First-principles data

According to HSE06, Ge-doped monoclinic Hf0.5Zr0.5O2 (P21/c) with 6.25% of cation sites substituted (stress-free, Hf15Zr15Ge2O64 SQS supercell, one configuration) has a mean static permittivity (at fixed strain) of 18.5, a lowest principal static permittivity (at fixed strain) of 16.1, a middle principal static permittivity (at fixed strain) of 18.9 and a highest principal static permittivity (at fixed strain) of 20.6.